First-principles data

At the r²SCAN on r²SCAN+rVV10 geometries level, Si_Hf–V_O pair at the 180° (100) DW in polar o-phase HfO2 (Pca2_1) (with the tetragonal pattern reversed and the polar layers in register, charge 0, defect at (0, 0, 0) and (0.25, -0.25, 0.25) of the non-polar parent's cell, 3-fold O site, one defect per 51 Å² of wall, wall moving with oxygen crossing the cation plane) (remark: not checked against measurements; the defect partly reverses its neighbours; a well on the path isn't counted) shows a highest overall climb for the wall to pass the defect (easier direction) of 0.916 eV and a highest overall climb for the wall to pass the defect (harder direction) of 1.454 eV.